Calculated properties

anisotropic Eliashberg theory in PBEsol gives La2Al (I4/mcm) a critical temperature within the anisotropic Migdal–Eliashberg formalism of 5.8 K.

HSE06 hybrid DFT predicts that ordered Hg0.5Cd0.5Se2C2N2 (I-4, No. 82) has a calculated minimum direct energy gap of 3.48 eV.